Compound & System & Functional & Remark & Result \\
\hline
alpha-quartz GeO2 & Hf_Ge–P_Ge complex, charge +1, atom: P with 4 O at 1.52 to 1.55 Å, part of the defect & HSE06 ΔSCF on r2SCAN geometries & such values missed their lab check, which had only other elements & P 2p core-level binding energy shift relative to substitutional P on the Ge site in charge state +1 -0.22 eV \\
zircon-type HfSiO4 & N_O–P_Si complex, charge 0, atom: P with 1 N at 1.55 Å and 3 O at 1.57 to 1.58 Å, part of the defect & HSE06 ΔSCF on r2SCAN geometries & such values missed their lab check, which had only other elements & P 2p core-level binding energy shift relative to substitutional P on the Si site in charge state +1 -1.49 eV \\